Calculated properties

Formula & Symmetry & Case & Functional & Result & experimental value \\
\hline
RhSi & C2/m & - & PBEsol & ΔHf -0.82 eV atom⁻¹ & RhSi (P213): formation enthalpy = -122.17 kJ/mol, or -0.63312 eV/atom \\
TaPb2 & Fddd & on the lattice of TaSn2 & vdW-DF-cx & near-Fermi-level density of states (DOS, window half-width ≈ 0.4 eV) 0.494 states/eV per atom & - \\
PbWO4 & P2_13 & - & r2SCAN & effective mass of electrons 3.04 m_0 & - \\
InBa2O4 & I4/mmm & - & PBEsol & lowest ω_opt(Γ) (< 0 if imaginary) 75.60 cm-1 & - \\